DFT results

At the HSE06 (relaxed in HSE06) level, N on O's site in amorphous InGaZnO4 of low density (5.24 g/cm³) (at an O site originally bonded to Ga at 1.82 Å, Zn at 1.90 Å, In at 2.11 Å, Fermi level at the conduction band minimum, against ½N2 and ½O2) (remark: a learned potential made the glass; not checked against measurements, and a related check on crystals missed; one site in one model) shows a formation energy (charge +1) of 6.24 eV and a formation energy (charge 0) of 4.65 eV. According to transition-state theory on ωB97M-V//r2SCAN+rVV10, the reaction O-H* + Hf(MeCp)2Me(OMe) → O-Hf(MeCp)2Me* + MeOH (Hf(MeCp)2Me(OMe) = methoxo(methyl)bis(methylcyclopentadienyl)hafnium) at a full inhibitor layer of acetic acid (bound by AcOH + OH* → C2H3O2* + H2O; 3.4 per nm²), less one molecule per cell, on amorphous SiO2 with 4.1 OH per nm² (1.45 nm² cell, gas at 10 Pa) (remark: not checked against measurements; one patch of a glass that a learned potential made; the slab has a lower form; with estimated vibrations) has a log10 of the rate constant of the reaction from the adsorbed state in s⁻¹ (250 °C) of 2.1.